[r²SCAN+rVV10 with HSE06 band edges] cubic MgAl₂O₄(111)/trigonal GeO₂(101̄0) interface: valence band offset ΔEv (positive if lower in GeO₂) = 0.10 eV, conduction band offset ΔEc (positive if lower in GeO₂) = 1.94 eV
[r²SCAN+rVV10 with HSE06 band edges] Cmcm Gd3NbO7(100) on Fddd Sc2S3(001) (remark: 4f levels left out): valence band offset ΔEv (positive if lower in Sc₂S₃) = -1.71 eV, conduction band offset ΔEc (positive if lower in Sc₂S₃) = 0.61 eV
[r²SCAN+rVV10 with HSE06 band edges] P3121 Te(10-10) on I-42d SiO2(100): valence band offset ΔEv (positive if lower in SiO₂) = 4.97 eV, conduction band offset ΔEc (positive if lower in SiO₂) = -2.50 eV
[r²SCAN+rVV10 with HSE06 band edges] tetragonal Sr₂ZnN₂(001)/cubic PbSe(100) interface (remark: this method missed its lab check): valence band offset ΔEv (positive if lower in PbSe) = 0.13 eV, conduction band offset ΔEc (positive if lower in PbSe) = 1.60 eV
[r²SCAN+rVV10 with HSE06 band edges] cubic PbTiO₃(110)/cubic BeS(110) interface: valence band offset ΔEv (positive if lower in BeS) = -0.60 eV, conduction band offset ΔEc (positive if lower in BeS) = -1.99 eV
[r²SCAN+rVV10 with HSE06 band edges] spinel ZnAl₂S₄(100)/cubic In₂O₃(100) interface (remark: this method missed its lab check): valence band offset ΔEv (positive if lower in In₂O₃) = 0.73 eV, conduction band offset ΔEc (positive if lower in In₂O₃) = 1.54 eV
[r²SCAN+rVV10 with HSE06 band edges] orthorhombic LaInO₃(100)/monoclinic BiScO₃(010) interface: valence band offset ΔEv (positive if lower in BiScO₃) = -0.21 eV, conduction band offset ΔEc (positive if lower in BiScO₃) = 0.62 eV
[r²SCAN+rVV10 with HSE06 band edges] cubic C(110)/foordite SnNb₂O₆(100) interface: valence band offset ΔEv (positive if lower in SnNb₂O₆) = -0.50 eV, conduction band offset ΔEc (positive if lower in SnNb₂O₆) = 2.32 eV
[r²SCAN+rVV10 with HSE06 band edges] Pa-3 PtAs2(100) on P4mm PbTiO3(210): valence band offset ΔEv (positive if lower in PbTiO₃) = 1.63 eV, conduction band offset ΔEc (positive if lower in PbTiO₃) = -0.57 eV
[r²SCAN+rVV10 with HSE06 band edges] F-43m GaAs(100) on I-42d ZnSnAs2(100), fit 3 (remark: not checked against measurements): valence band offset ΔEv (positive if lower in ZnSnAs₂) = -0.13 eV, conduction band offset ΔEc (positive if lower in ZnSnAs₂) = 0.53 eV
[r²SCAN+rVV10 with HSE06 band edges] CdSb-type ZnAs(010)/monoclinic Cu₂GeSe₃(010) interface: valence band offset ΔEv (positive if lower in Cu₂GeSe₃) = 0.00 eV, conduction band offset ΔEc (positive if lower in Cu₂GeSe₃) = 0.48 eV
[r²SCAN+rVV10 with HSE06 band edges] cubic ZnGa₂O₄(100)/rock-salt NdN(100) interface (remark: 4f levels left out; this method missed its lab check): valence band offset ΔEv (positive if lower in NdN) = -2.64 eV, conduction band offset ΔEc (positive if lower in NdN) = 1.25 eV
[r²SCAN+rVV10 with HSE06 band edges] orthorhombic Cd₂GeAs₄(001)/cubic SrMnO₃(100) interface: valence band offset ΔEv (positive if lower in SrMnO₃) = 1.47 eV, conduction band offset ΔEc (positive if lower in SrMnO₃) = 0.25 eV
[r²SCAN+rVV10 with HSE06 band edges] P-4m2 AlGaAs2(001) [zincblende (100)] on Pbca ZnSb(100) (remark: this method missed its lab check): valence band offset ΔEv (positive if lower in ZnSb) = -0.36 eV, conduction band offset ΔEc (positive if lower in ZnSb) = 0.81 eV
[r²SCAN+rVV10 with HSE06 band edges] CdSb-type ZnAs(001)/monoclinic Ca₃V₂O₈(100) interface: valence band offset ΔEv (positive if lower in Ca₃V₂O₈) = 4.16 eV, conduction band offset ΔEc (positive if lower in Ca₃V₂O₈) = 0.07 eV
[r²SCAN+rVV10 with HSE06 band edges] Fd-3m C(100) on P-4m2 Si3Ge(110) [diamond structure (100)]: valence band offset ΔEv (positive if lower in Si₃Ge) = -0.60 eV, conduction band offset ΔEc (positive if lower in Si₃Ge) = 3.88 eV